Computed values

formula & space group & case & method & remark & result \\
\hline
TiNbMoCu & No. 216 & - & HSEsol & - & mean atomic volume 15.1 Å³/atom \\
CaRu$_{2}$O$_{6}$ & No. 162 & - & DFT-LDA & doubtful: it includes the strain energy of another functional's geometry & formation enthalpy -1.82 eV per atom \\
TaW$_{4}$Ru & No. 164 & - & MACE-MPA-0 (machine-learned potential) & - & elastic constant C$_{44}$ 109.2 GPa; polycrystalline Poisson's ratio ν (Hill average) 0.333; polycrystalline longitudinal sound velocity 5.063 km/s; transverse acoustic velocity v$_{T}$ in polycrystalline form 2.535 km/s; Debye temperature from elastic constants 336.0 K \\
CdHg$_{3}$STe$_{3}$ & No. 38 & - & PBEsol+D3(BJ) & - & computed band gap E$_{g}$ 0.00 eV \\
Ru7Pt & P-6m2 & - & r2SCAN meta-GGA & - & mean atomic volume 13.7 Å³/atom \\
W$_{2}$GaC & No. 194 & at p = 6 GPa & revTPSS & - & DOS within ~0.2 eV of E$_{F}$ 0.545 states/eV per atom \\
TaVTi4Ga2 & I4/mmm & - & DFT (PBEsol) & - & elastic constant C$_{13}$ 130.0 GPa; elastic constant C$_{33}$ 158.0 GPa; elastic constant C$_{44}$ 95.79 GPa; largest single-site spin moment (m$_{max}$) 0.832 Bohr magnetons; polycrystalline Poisson's ratio ν (Hill average) 0.345; polycrystalline longitudinal sound velocity 5.202 km/s \\
Sr$_{2}$Bi$_{2}$O$_{2}$S$_{3}$ & No. 12 & - & DFT (PBEsol) & - & K$_{0}$ 50 GPa \\
Hf2TiN2 & R-3m & +3.38% shear strain between [0001] and [1-100] & r2SCAN meta-GGA & - & average nearest-neighbor distance ⟨d$_{NN}$⟩ 2.186 Å; shortest Ti–neighbor distance in the first coordination shell 2.164 Å; maximum distance from Ti to its first-shell neighbors 2.203 Å \\
Y$_{2}$MoO$_{2}$ & No. 139 & - & HSE06 hybrid DFT & not the ground state & computed band gap E$_{g}$ 0.00 eV \\
CdZn2Te3 & P3m1 & at 1.5 GPa & DFT (PBEsol) & - & mean atomic volume 29.0 Å³/atom \\
AgRhPt$_{2}$Al$_{4}$ & No. 99 & - & SOGGA11 & - & mean atomic volume 14.9 Å³/atom \\